Computed values

crystal & symmetry & case & theory & result \\
\hline
titanium diarsenide (TiAs₂) & I4/mcm, No. 140 & (211) face & r²SCAN & surface energy 1.03 J/m² \\
Al₂GaInN₄ & I4̄, No. 82 & - & HSE06 & formation energy -0.83 eV per atom \\
Gd2MoO6 & C2/c & - & HSE06, on the structure from r2SCAN & electronic permittivity 4.21 \\
CuInTeS & I212121 & - & the study of doping limits (r2SCAN+rVV10, against HSE06's band edges) & n-type doping limit below the conduction-band bottom 0.02 eV; p-type doping limit above the valence-band top -0.29 eV \\
Ir₇Ca₄Ge₆ & Im3̄m, No. 229 & - & r²SCAN & shear modulus 87 GPa; Young's modulus 216 GPa \\
Zn₃As₂S₂ & C222, No. 21 & - & r2SCAN+rVV10 & density 4.54 g/cm³; cohesive energy 3.03 eV/atom \\
W12Po2Se11S11 & P3 & - & r2SCAN with spin-orbit coupling & share of Rashba's pattern in the conduction edge's spins in r2SCAN 0.00 %; valley splitting of the valence edge in r2SCAN 0.000 meV \\
boron monosulfide (BS) & P3̄c1, No. 165 & - & rev-vdW-DF2 & volume 14.2 Å³ per atom \\